Computed values

At the WC level, K2NaZnF6 in Fm-3m, no. 225 (remark: doubtful: the average over energy may be far from the value at the Fermi level itself, and can even change the other way) shows a D(E) averaged from about 0.2 eV below to about 0.2 eV above E_F of 0.843 states/eV per atom.
At the OFR2 level, Sr2CAs2ClBr in Cm (remark: doubtful) shows an electron effective mass m* of 2.24 m₀.
At the r2SCAN0 level, BeMgZn2Te4 in P-42m, no. 111 shows a V/N of 28.0 Å^3/atom.
According to LDA, rhombohedral perovskite LaCuO3 (-1.5% biaxial strain in the (10-10) plane, other dimensions held) has a D(E) averaged from about 0.2 eV below to about 0.2 eV above E_F of 0.250 states/eV per atom, a strain-induced change in total energy of 6.892 meV atom⁻¹ and a half-trace of the in-plane stress tensor (compression negative) of -6.942 GPa.
According to HISS, Ga7P2As3Sb2 in R3m, no. 160 (on the lattice of In7P2As3Sb2) has a computed band gap of 0.00 eV.
At the PBEsol level, Zn2HfO4 in C2/m, no. 12 (+1% biaxial strain in the (010) plane, other dimensions held) (remark: without LO-TO splitting) shows an ω_max(Γ) of 703 cm^-1.
At the r2SCAN level, Ag2CdZrS4 in I-42m, no. 121 (-1.5% biaxial strain in the (100) plane, other dimensions held) (remark: without LO-TO splitting) shows an ω_max(Γ) of 370 cm^-1.
At the PET-OMat-S+D3(BJ) (machine-learned potential) level, IrPTe in Pmn21, no. 31 shows an enthalpy of formation of -0.52 eV/atom.
At the PET-MAD-S 1.6 (machine-learned potential) level, Nb3W in Fm-3m, no. 225 shows a lowest zone-center optical phonon frequency (negative if imaginary) of 125.1 cm^-1.
According to HSE06, SrNiSi3 in Fmm2 has a V/N of 16.9 Å^3/atom.
At the HSE06 level, ordered K0.25Rb0.75SrBi in I4mm, no. 107 (+3.6% biaxial strain in the (001) plane, other dimensions held) (remark: without LO-TO splitting) shows an ω_max(Γ) of 134 cm^-1.
At the CHGNet 0.3.0 (machine-learned potential) level, Sr2Mn2OTe2F2 in I4/mmm, no. 139 (-1% uniaxial strain along [110]) shows a V/N of 21.7 Å^3/atom.
According to PBEsol, HfTi2Cr in Immm, no. 71 has a D(E) averaged from about 0.2 eV below to about 0.2 eV above E_F of 1.149 states/eV per atom and a Fermi-surface average of v_F of 2.732 10⁵ m/s.
At the r2SCAN level, ZnTaN2 in I41/amd, no. 141 shows a crystallographic density D_x of 11.04 g/cm3, a mean NN distance of 2.143 Å, a lattice parameter a of 4.287 Å, a lattice parameter c of 8.985 Å and an average Zn-site bond length (6 nearest neighbors) of 2.178 Å.
At the HSE06 level, ordered MnAs1.5P2.5 in P1, no. 1 shows a computed smallest direct gap of 1.600 eV.
According to MACE-MPA-0 (machine-learned potential), ordered Cd0.5Hg0.5S0.25Se0.75 in P3m1, no. 156 has a lowest zone-center optical phonon frequency (negative if imaginary) of 19.64 cm^-1.